DFT results

| Compound | Symmetry | Functional | Mean atomic volume [Å^3/atom] |
|---|---|---|---|
| La2Lu4IrTe2 | Amm2 | PBEsol | 26.0 |
| Hf4Ni3Au | Pm | r²SCAN | 17.0 |